Computed values

W9VNbTa (space group Imm2, #44) by PBEsol => bulk modulus 292 GPa
Ba2PN3 (space group P-1, #2) by PBEsol => bulk modulus 83 GPa
Li6Ce2BiAs3 (space group Cm) by PET-OMat-S (machine-learned potential) => bulk modulus 44 GPa
Ga2InZnBa (space group Imm2, #44) by PET-OMAD-S (machine-learned potential) => bulk modulus 47 GPa